First-principles data

At the r2SCAN meta-GGA level, magnesium dititanate [C2/c, No. 15] shows a shear modulus of 89.0 GPa, an E of 229 GPa, a Poisson's coefficient ν of 0.28, a mass density of 3.95 g/cm^3, a bulk modulus under hydrostatic loading of 176 GPa and a universal elastic anisotropy (A_U) of 0.23. When MgTi2O5 (Cmcm) is measured, the Young's modulus is 250 GPa (298 K) and the density is 3.66 g/cm³ (theoretical full density). When MgTi2O5 (karrooite (pseudobrookite type), Cmcm) is measured, the bulk modulus is 165 GPa (ordered cations, K' fixed at 4, high-pressure X-ray diffraction).
According to r2SCAN meta-GGA, YSc2Cu3 [P4/mmm] (remark: metallic, and in good metals electrons carry most of the heat) has a ratio of bulk to shear moduli (K/G) of 2.17, a longitudinal sound velocity v_L of 5.02 km s⁻¹, a transverse sound velocity of 2.68 km s⁻¹, a Debye-averaged speed of sound of 3.00 km s⁻¹, a θ_Debye of 340 K and a κ_min of 0.84 W/(m·K).
According to r²SCAN+rVV10, La6SnP2Se3 [C2/m] has a La–P nearest-neighbor distance of 2.97 Å, a La–Se nearest-neighbor distance of 3.05 Å and a La–Sn nearest-neighbor distance of 3.12 Å.
At the r2SCAN meta-GGA level, Pd3SbTe [Pmc2_1, No. 26] shows a mean Pd Bader volume of 18.9 Å^3, a mean Sb Bader volume of 21.7 Å^3 and a mean Te Bader volume of 28.7 Å^3.
According to r2SCAN meta-GGA, LaMgZn2Al [I-4m2, No. 119] has a spectral reflectance R(λ) at 450 nm of 58 %, a spectral reflectance R(λ) at 550 nm of 57 %, a spectral reflectance R(λ) at 633 nm of 59 % and a spectral reflectance R(λ) at 650 nm of 58 %.
According to r2SCAN meta-GGA, Hf2MnFe3 [R-3m, No. 166] has a K_0 of 149 GPa.
According to r²SCAN+rVV10, C10H16BrCuN4S2 [C2/c, No. 15] has a ⟨q_Bader⟩(N) of -1.32 e, a ⟨q_Bader⟩(H) of 0.09 e, a ⟨q_Bader⟩(Cu) of 0.46 e, a ⟨q_Bader⟩(C) of 0.43 e, a ⟨q_Bader⟩(S) of -0.13 e and a ⟨q_Bader⟩(Br) of -0.68 e.
At the r2SCAN meta-GGA level, La3Mg3IrIn2 [P-62m, No. 189] shows a net magnetic moment μ of 0.06 μB/atom.